{"compound": "Al₂O₃ (amorphous, bare surface)", "system": "surface Al atom (bonded to 3 O, and to O of the adsorbate; 0.2 Å below the adsorbate-free surface's top heavy atom) beside intact adsorbed EtOH, coverage 0.90 per nm²", "method": "HSE06 ΔSCF on r2SCAN+rVV10 geometries", "remark": "one small patch, and a learned potential made the glass; at best metastable, as a reacted form is lower", "ΔBE(Al 2p3/2) vs. the substrate peak [eV]": -0.49}